Simulation summary

* hydrogen-passivated silicon (001) 2×1 surface having SB steps without rebonded edge atoms, reaction SnH4(g) + H* → SnH3* + H2(g) (exchange with a surface group; the molecule's Sn atom gives one of its own H atoms to the leaving group, and takes the surface's) at a surface Si atom at a step's edge, 4.73 nm² supercell: transition-state theory on ωB97M-V//r2SCAN+rVV10 (remark: not checked against measurements) log10 of the reaction rate per free site in s⁻¹ from the gas at 1 Torr and 400 °C -10.3, log10 of the reaction rate per free site in s⁻¹ from the gas at 1 Torr and 600 °C -6.8, log10 of the reaction rate per free site in s⁻¹ from the gas at 1 Torr and 800 °C -4.6, log10 of the reaction rate per free site in s⁻¹ from the gas at 1 Torr and 1000 °C -3.0, common logarithm of the rate constant in s⁻¹ for the adsorbed reactant to cross the barrier at 400 °C -2.9, common logarithm of the rate constant in s⁻¹ for the adsorbed reactant to cross the barrier at 600 °C 0.9
* Si–N bond cleavage in SiF3-N(CH3)SiH3 (a cluster model of SiCN) by H3PO4 in aqueous solution, microsolvated by 3 extra waters, 1 mol/L etchant, associative route: ωB97M-V/SMD//B3LYP-D4 (remark: this method missed its lab check) electronic energy of INT3 (adduct) relative to the separated reactants -124.5 kJ/mol, electronic energy ΔE of the product complex referenced to the free reactants -133.4 kJ/mol